At the rev-vdW-DF2 level, solid Fe2(C4H8Se2)(CO)6 (C4H8Se2 has SMILES CC(C[Se-])C[Se-]) (molecular crystal, space group Pnma, 4 formula units per primitive cell) shows a nearest Fe–O distance between neighboring molecules of 3.68 Å.